Calculated properties

Formula	Space group	Functional	Density of electronic states g(E) within roughly 0.2 eV on either side of the Fermi level [states/eV per atom]	Average Fermi velocity [10⁵ m/s]	Drude plasma energy ħω_p averaged over directions [eV]	Intraband plasma energy for polarisation parallel to the basal plane [eV]	Drude plasma frequency for light polarized along c [eV]	Mean ρ$_{0}$ × λ over crystal directions [10⁻¹⁶ Ω m²]
Al$_{3}$Cu	I4/mmm, #139	PBE	0.343	12.79	10.29	10.45	9.976	6.359